{"formula": "Si-Cl bond cleavage in Si(SiH3)3-Cl (cluster model of halogen-etched Si) by aqueous OH⁻", "case": "associative attack at 1 molar etchant, with 4 more water molecules included explicitly", "xc": "r2SCAN-D4/SMD//B3LYP-D4", "remark": "this method missed its lab check", "Gibbs energy change ΔG for forming the prereaction complex from the separated reactants at 25 °C [kJ mol⁻¹]": 29.2, "G(adduct intermediate) − G(separated reactants) at 25 °C [kJ mol⁻¹]": 8.0, "Gibbs free energy of the product complex relative to the separated reactants at 25 °C [kJ mol⁻¹]": -77.0}